DFT results

[DFT-HSE06] NaSi₂As₃ (P4₂/nmc): calculated electronic band gap = 1.25 eV
[DFT-r2SCAN] Pd₇Tl (P4/mmm): crystallographic density D_x = 12.55 g cm⁻³, energy above the lowest-energy combination of other phases = 12 meV/atom, cohesive energy (E_coh) = 3.96 eV per atom, N(E_F) = 1.12 per eV per atom
[the study of a defect (r2SCAN, against HSE06's band edges)] AgCu₃I₄ (Pnma), point defect Hᵢ: E_f(defect) at E_F = (E_V + E_C)/2 for the most favorable chemical potentials = 1.36 eV
[DFT-r2SCAN] Ti₄PbC₃ (0001) (R3̄m): surface energy γ = 1.18 J/m^2